1. monoclinic BiSb₇Te₁₂ [C2/m]: HSE06+D3 magnetization M 0.00 μB/atom
2. tetragonal BaCu₈As₄ [I4/m]: DFT-r2SCAN magnetization M 0.00 μB/atom
3. orthorhombic Ti₂PdCu₂ [Immm]: DFT-r2SCAN magnetization M 0.00 μB/atom
4. MAX-phase V₂GaN: DFT-PBEsol magnetization M 0.00 μB/atom
5. La2IrGa [P21/m]: r2SCAN+rVV10 magnetization M 0.00 μB/atom
6. Ba12Sr4Ti15SiO48 [Cm]: r2SCANh magnetization M 0.00 μB/atom
7. trigonal MnFe₄Ga [P3m1]: DFT-r2SCAN magnetization M 2.07 μB/atom
8. tetragonal Hf₂Zr₂O [P4/mmm]: DFT-r2SCAN magnetization M 0.00 μB/atom
9. trigonal thallium pyrovanadate [P3̄m1]: DFT-HSE06 magnetization M 0.00 μB/atom
10. tetragonal Y₂Re₃Si₅ [P4/mnc]: DFT-r2SCAN magnetization M 0.00 μB/atom
11. hexagonal Zr₂SnN [P6₃/mmc]: DFT-r2SCAN magnetization M 0.00 μB/atom
12. monoclinic BiSc₃S₆ [P2₁/m]: DFT-HSE06 magnetization M 0.00 μB/atom
13. cubic Co₁₆CrGe₇O₃₂ [P4̄3m]: DFT-HSE06 (remark: the magnetic order is undecided) magnetization M 0.82 μB/atom
14. monoclinic CdSnSbP [Cc]: r2SCAN+rVV10 magnetization M 0.00 μB/atom
15. Nd2GeP [Cmcm]: DFT-HSE06 (remark: 4f moments left out) magnetization M 0.00 μB/atom
16. Ti5VRh6 [Immm]: DFT (LDA) magnetization M 0.00 μB/atom
17. orthorhombic Mg₂CdTeSe₂ [Cmc2₁]: DFT-r2SCAN magnetization M 0.00 μB/atom
18. orthorhombic ZrSnO₄ [Cmmm]: r2SCAN0 magnetization M 0.00 μB/atom
19. YGe3 [Cmcm]: r2SCAN+rVV10 magnetization M 0.00 μB/atom
20. tetragonal Ta₅Ga₂Si [I4/mcm]: DFT-r2SCAN magnetization M 0.00 μB/atom
21. monoclinic Sr₂Mg₂As₃ [C2/m]: DFT-r2SCAN magnetization M 0.00 μB/atom
22. NdPt3Ga2 [P6/mmm]: DFT-r2SCAN (remark: 4f moments left out) magnetization M 0.00 μB/atom
23. cubic Sr₂₆PbO₂₇ [Fm3̄m]: r2SCAN0 magnetization M 0.00 μB/atom
24. monoclinic Li₂Sr₂HfSe₅ [C2/m]: DFT-r2SCAN magnetization M 0.00 μB/atom
25. hexagonal Lu₅Ga₃ [P6₃/mcm]: r2SCAN+rVV10 magnetization M 0.00 μB/atom
26. monoclinic Cu₂HgSnSeS₃ [Cm]: HSE06+D3 magnetization M 0.00 μB/atom
27. gersdorffite (nickel arsenide sulfide) [P2₁3]: DFT-r2SCAN (remark: the magnetic order is undecided) magnetization M 0.06 μB/atom
28. hexagonal ScGaO₃ [P6₃cm]: DFT-r2SCAN magnetization M 0.00 μB/atom
29. GeTa2O6 [C2/c]: DFT-HSE06 magnetization M 0.00 μB/atom
30. orthorhombic Fe₁₄ZnGe [Cmmm]: DFT-r2SCAN magnetization M 2.28 μB/atom
31. orthorhombic GdPdIn [Pnma]: DFT-r2SCAN (remark: the magnetic order is undecided) magnetization M 0.00 μB/atom
32. Sr7Pd4 [C2/m]: DFT-r2SCAN magnetization M 0.00 μB/atom